With HSE06 ΔSCF, we obtain for an O atom (bonded to 2 Si at 1.63 to 1.64 Å with an angle of 127°; 2.4 Å from the defect's centre; 2.3 Å into the amorphous SiO2 from the interface at the C face (000-1) of 4H-SiC) at an O vacancy (charge 0; 1.5 Å into the amorphous SiO2 from the interface at the C face (000-1) of 4H-SiC) in a stack of SiO<sub>2</sub>/4H-SiC structure (polar faces) after nitridation (remark: atoms' shifts narrowly missed their lab check; one small model of the interface) an oxygen 1s binding energy minus its average over the interior of the amorphous SiO<sub>2</sub> lacking the defect of -0.41 eV.